DFT results

We ran DFT (PBE) on Pb2ZrSnO6 (I4mm) (-0.5% biaxial strain in the (001) plane) and found that its a-axis lattice constant is 5.859 Å, its lattice parameter c is 8.442 Å, its crystal density is 8.256 g/cm3, its average distance from each atom to its closest neighbor is 2.159 Å, its minimum first-shell distance around Pb is 2.605 Å and its d_max from Pb to its first coordination shell is 2.605 Å. We ran DFT (PBE) on Ti3Mn3Si8 (Pmm2, #25) and found that its a-axis lattice constant is 3.308 Å, its b-axis lattice constant is 3.673 Å and its lattice parameter c is 15.77 Å. We ran PBE+U on K3FeNi2F9 (P6_3/mmc, #194) and found that its a-axis lattice constant is 5.894 Å and its lattice parameter c is 14.38 Å. We ran DFT (PBE) on Cr4Ta4Si7 (I4/mmm, #139) and found that its a-axis lattice constant is 12.98 Å and its lattice parameter c is 4.909 Å.